First-principles data

At the DFT (PBEsol) level, an As dopant on a C site (site 1 of 3) in C3 Ge3 Si5 Sn1 [No. 25] (1 out of 12) shows a substitution energy of -0.5 eV.
According to rVV10, Cd substituting for Tl in Tl2ZrBr6 [R-3] (1 in 8) has a substitution energy of 1.4 eV.
At the r²SCAN+SOC level, a B dopant on an Al site in Al1 Sn3 Zr5 [No. 193] (1 out of 4) shows a substitution energy of -0.3 eV.
According to r²SCAN+D3(BJ)-ATM, O substituting for S (site 1 of 2) in Ag2HgSnS3Se [Cm] (1 in 12) (remark: doubtful: it includes the strain energy of another functional's geometry) has a substitution energy of -0.4 eV.